Simulation summary

Calculations on a neutral C vacancy defect (site 1 of 3) in HfTi4C5 [R-3m] (40-atom cell, from the pure elements) with r2SCAN yield a formation energy of 1.36 eV.